Compound, Functional, Remark, Result
C2/m NbSb2(20-1) on Fm-3m SrO(100), r2SCAN+rVV10, this method failed a lab check: work of separation, work of separation 0.58 J m⁻²
"Gd3Si5 on top of Si(001), with Sr segregation", DFT-r2SCAN, -, interfacial energy 0.78 J m⁻²